With MS-B86bl, we obtain for YScInAl [No. 99] a calculated Eg of 0.00 eV.
With HSEsol, we obtain for Y3NiZn2Al3 [No. 189] a calculated Eg of 0.00 eV.
With GW (G₀W₀@HSE06), we obtain for ordered RbBr0.75I0.25 [No. 65] a calculated Eg of 6.63 eV.
With LC-ωPBE, we obtain for ferroelectric LiNbO3 (-2% biaxial strain in the (0001) plane) a calculated Eg of 10.51 eV. Experimentally, unstrained LiNbO3 (trigonal, R3c) has a band gap of 4.0 eV.
With HSE12, we obtain for W2MnS4Se2 [No. 156] (remark: not the ground state) a calculated Eg of 0.00 eV.
Calculations on CdBr3 [No. 5] with HSE06 yield a calculated Eg of 3.59 eV.
With rev-vdW-DF2, we obtain for Ba6InGaO10 [No. 121] (+1.5% biaxial strain in the (001) plane) a calculated Eg of 0.00 eV.
Calculations on ScSi2NbO8 [No. 119] with HSE06 yield a calculated Eg of 4.50 eV.
Calculations on thortveitite-type Sc2Ge2O7 [C2/m] with evGW0@r²SCAN yield a calculated Eg of 7.21 eV.
Calculations on NbAu2Zn3 [No. 123] with HSE12s yield a calculated Eg of 0.00 eV.
With r2SCAN, we obtain for CsTaF3 [No. 221] (remark: doubtful: a missing or small moment may come from starting with too little spin, or none) a calculated Eg of 0.00 eV.
With HSE06, we obtain for Sc4S4TeSe [Imm2] a calculated Eg of 2.53 eV.